First-principles data

Calculations on CaCu5In2 (Immm) with DFT-r2SCAN yield a main component V_zz of the EFG tensor at Ca of 2.40 ×10²¹ V/m², an asymmetry parameter of the electric field gradient at Ca of 0.25, a Ca NQCC (absolute value) of 2.37 MHz, a highest-frequency Ca NQR line of 0.504 MHz, a main component V_zz of the EFG tensor at In of -13.2 ×10²¹ V/m² and an asymmetry parameter of the electric field gradient at In of 0.20. With DFT-r2SCAN, we obtain for La4Pd12In (Im-3m) a n(La 5d) per atom summed over filled states of 2.0, an occupied La 5d band center relative to the Fermi level of -3.20 eV, a n(La 4f) per atom summed over filled states of 0.2, an occupied La 4f band center relative to the Fermi level of -2.74 eV, a n(Pd 4d) per atom summed over filled states of 9.3 and an occupied Pd 4d band center relative to the Fermi level of -3.17 eV. Calculations on Y2TiRh4Ge3 (P-4m2) with DFT-r2SCAN yield an unscreened Drude ħω_p of 2.92 eV, a minimum unscreened plasma energy over polarizations of 2.05 eV, a lowest plasmon frequency of 15.28 eV, a solar absorptivity of the opaque material of 47 %, a fraction of daylight transmitted by a 10-nm-thick film of 25 % and a bandwidth of hyperbolic dispersion of 0.00 eV. With r²SCAN+rVV10, we obtain for BaLaAg2Sb2 (P-3m1) a mean net atomic charge of Ba from Bader analysis of 1.31 e, a mean net atomic charge of La from Bader analysis of 1.50 e, a mean net atomic charge of Ag from Bader analysis of -0.45 e and a mean net atomic charge of Sb from Bader analysis of -0.96 e. With DFT-r2SCAN, we obtain for Ni2Pd9Ag (P4/mmm) a mass density of 11.2 g/cm³. Calculations on Cs2SnW3O12 (C2) with DFT-r2SCAN yield a volume of 15.7 Å³ per atom. Calculations on Sc3Ta2NbC6 (C2/m) with DFT-r2SCAN yield a Nb NQCC (absolute value) of 23.2 MHz and a highest-frequency Nb NQR line of 3.87 MHz. Calculations on GdCmS3 (Pnma) with DFT-r2SCAN yield a mean net atomic charge of Gd from Bader analysis of 1.92 e, a Bader partial charge averaged over Cm sites of 1.86 e and a mean net atomic charge of S from Bader analysis of -1.26 e. With r²SCAN+rVV10, we obtain for Ba2NiPdSb2 (P-6m2) an absolute local spin moment on Ni including SOC of 0.47 Bohr magnetons and a total spin moment (SOC included) of 0.59 μB per formula unit. With DFT-r2SCAN, we obtain for Mg3PdAl3Sn2 (P-62m) a main component V_zz of the EFG tensor at Sn of 0.33 ×10²¹ V/m² and an asymmetry parameter of the electric field gradient at Sn of 0.00. Calculations on Li4TaO5 (I4/m) with DFT-r2SCAN yield a μ_0M of 0.13 T and a spin polarisation P(E_F) of -100 %. With DFT-r2SCAN, we obtain for promethium nitride (PmN) (Fm-3m) a mean Bader basin volume V_Bader of Pm of 16.9 Å3 and a mean Bader basin volume V_Bader of N of 16.3 Å3. With DFT-r2SCAN, we obtain for Ni3Pd5 (P4/mmm) a logarithmic volume derivative of the magnetic moment of 0.28 and an incompressibility K of 187 GPa. Calculations on GaSnSe3 (Cmc21) with r²SCAN+rVV10 yield a mean Bader basin volume V_Bader of Ga of 15.1 Å3, a mean Bader basin volume V_Bader of Sn of 19.6 Å3 and a mean Bader basin volume V_Bader of Se of 32.5 Å3. With DFT-r2SCAN, we obtain for RbK2MnH6 (Fm-3m) a ΔH_f of -0.20 eV/atom. Calculations on Ca4Bi2S (I41/acd) with r²SCAN+rVV10 yield a n(Bi 6s) per atom summed over filled states of 1.8, a normalized first moment of the occupied Bi 6s projected density of states about the VBM of -9.94 eV, a n(Bi 6p) per atom summed over filled states of 4.9, a normalized first moment of the occupied Bi 6p projected density of states about the VBM of -1.36 eV, a n(S 3p) per atom summed over filled states of 5.4 and a normalized first moment of the occupied S 3p projected density of states about the VBM of -4.26 eV. With DFT-r2SCAN, we obtain for SrSnB12 (Fm-3m) a mean net atomic charge of Sr from Bader analysis of 1.55 e, a mean net atomic charge of Sn from Bader analysis of 1.23 e and a mean net atomic charge of B from Bader analysis of -0.23 e. Calculations on Gd3Mg3AuTl2 (P-62m) with DFT-r2SCAN yield a Mg–Au nearest-neighbor distance of 2.87 Å, a Mg–Tl nearest-neighbor distance of 2.97 Å and a Gd–Au nearest-neighbor distance of 3.09 Å. Calculations on La4AuGeN (Cmcm) with DFT-r2SCAN yield a ΔH_f of -0.99 eV/atom. Calculations on CsMn(SeO4)2 (C2/m) with DFT-r2SCAN yield a mean Mn spin moment together with the spin it induces in its surroundings of 4 Bohr magnetons. With r²SCAN+U, we obtain for Rb3SrCe2O6 (C2/m) a ΔH_f of -2.82 eV/atom. With r²SCAN+U, we obtain for Fe6O7F5 (C2) a second-order elastic constant C46 of 23.5 GPa. With DFT-r2SCAN, we obtain for K3CeTa2O9 (P-3m1) a Ce-5d N(E_F) per eV per Ce atom of 0.004, a Ce-4f N(E_F) per eV per Ce atom of 0.059, a Ta-5d N(E_F) per eV per Ta atom of 0.003 and an O-2p N(E_F) per eV per O atom of 0.56. Calculations on SrMg4Si3 (P4/mmm) with DFT-r2SCAN yield a volume of 22.0 Å³ per atom.